Within ωB97M-V//ωB97X-D3(BJ), the gas-phase ligand-exchange reaction MoF6 + SiH2I2 → MoF5I + SiH2FI (remark: not checked against measurements) is found to have a ΔH_r(T = 298 K) of -5.7 kJ mol⁻¹, a Gibbs free energy of the products relative to the reactants at 100 °C and 1 bar of -13.7 kJ mol⁻¹, a Gibbs free energy of the products relative to the reactants at 200 °C and 1 bar of -15.6 kJ mol⁻¹, a Gibbs free energy of the products relative to the reactants at 300 °C and 1 bar of -17.5 kJ mol⁻¹ and a Gibbs free energy of the products relative to the reactants at 400 °C and 1 bar of -19.3 kJ mol⁻¹.
Within r2SCAN-D4//PBE0-D3(BJ), the gas-phase reaction BMe2(tBu) → BHMe2 + Me2C=CH2 (remark: not checked against measurements) is found to have a 298 K reaction enthalpy of 108.9 kJ mol⁻¹.
the gas-phase reaction Al(N(CH3)2)2Cp → Al(CH3NCH2)Cp + HN(CH3)2 was studied in PBE0-D3(BJ) (remark: not checked against measurements), where its ΔH_r(T = 298 K) equals 239.7 kJ mol⁻¹ and its ΔrS at 298 K, 1 bar equals 182 J/(mol K).
Within RPBE//PBE0-D3(BJ), the gas-phase reaction SiCl2(CH3)2 → C2H6 + SiCl2 (remark: not checked against measurements) is found to have a ΔH_r(T = 298 K) of 169.8 kJ mol⁻¹.
Within PBE0-D3(BJ), the gas-phase reaction BiH2(OEt) → BiH + EtOH (remark: not checked against measurements; spin-orbit coupling is treated only roughly) is found to have a 298 K reaction enthalpy of 3.4 kJ mol⁻¹ and a molar reaction entropy Δ_rS_m at 298 K and 1 bar of 138 J/(mol K).
Within r2SCAN-D4//PBE0-D3(BJ), the gas-phase reaction BiH2(OSiMe3) → BiH + SiMe3(OH) (remark: not checked against measurements; spin-orbit coupling is treated only roughly) is found to have a 298 K reaction enthalpy of 10.2 kJ mol⁻¹.
Within ωB97M-V//ωB97X-D3(BJ), the gas-phase ligand-exchange reaction MoF6 + Zn(C2H5)2 → Mo(C2H5)F5 + Zn(C2H5)F (remark: not checked against measurements) is found to have a ΔH_r(T = 298 K) of -17.0 kJ mol⁻¹, a Gibbs free energy of the products relative to the reactants at 100 °C and 1 bar of -21.9 kJ mol⁻¹, a Gibbs free energy of the products relative to the reactants at 200 °C and 1 bar of -23.6 kJ mol⁻¹, a Gibbs free energy of the products relative to the reactants at 300 °C and 1 bar of -25.3 kJ mol⁻¹ and a Gibbs free energy of the products relative to the reactants at 400 °C and 1 bar of -27.1 kJ mol⁻¹.
Within ωB97M(2)//PBE0-D3(BJ), the gas-phase reaction BiH3 + NH3 → BiH2(NH2) + H2 (remark: not checked against measurements) is found to have a 298 K reaction enthalpy of 44.1 kJ mol⁻¹.